According to r²SCAN, Ca2Mg3Cu2 (C2/m) has a heat of formation of -0.11 eV atom⁻¹.
At the r2SCAN+rVV10 level, RbLiCdSe2 (I-4m2) shows a heat of formation of -1.21 eV atom⁻¹.